Simulation summary

When C11H10N4 in P-1 is calculated with r2SCAN+rVV10, the distance to the next valence band is 0.10 eV.

We ran r2SCAN+rVV10 on Rb2KBiBr6 in P21/c and found that its distance to the next valence band is 0.00 eV.

When BaSn2BrF5 in P4/nmm is calculated with r2SCAN, the distance to the next valence band is 0.00 eV.

When K5Pb2F13 in C2/m is calculated with r2SCAN, the distance to the next valence band is 0.00 eV.

We ran r2SCAN+rVV10 on CuHg2AlTe4 in Pmn21 and found that its distance to the next valence band is 0.01 eV.

When InTa3O9 in P21/m is calculated with r2SCAN, the distance to the next valence band is 0.00 eV.

We ran r2SCAN+rVV10 on C15H14BrNO2 in P-1 and found that its distance to the next valence band is 0.08 eV.

We ran r2SCAN on Na2UTeO7 in Ama2 and found that its distance to the next valence band is 0.00 eV.